First-principles data

Compound	System	Functional	Remark	Isotropic C-13 hyperfine coupling of the atom with the most spin (charge state -1) [MHz]
Si vacancy close to the SiO₂/4H-SiC interface, SiO₂ covering both polar faces of the 4H-SiC	z = 5.8 Å on the 4H-SiC side of interface 1 (Si-face (0001) 4H-SiC against SiO₂), bonded to 4 C atoms	DFT-HSE06	one site in one model; this method missed its lab check	121.7